Computed values

[DFT-r2SCAN] NiZr2P2 (10-13) surface in P63/mmc, spin-unpolarized: workfunction = 4.20 eV
[r²SCAN+rVV10] Bi2OF4 in Cmcm: formation enthalpy = -2.26 eV/atom